Simulation summary

Task: estimate the PET-OMAD-S+D3(BJ) (machine-learned potential) result for Ga₂S₂Te (I4₁md).
Answer: ΔHf -0.6 eV atom⁻¹

Q: What does GGA-PBEsol give for Al₂In₃N₅ (I4̄m2)?
A: The ΔHf is -0.6 eV atom⁻¹.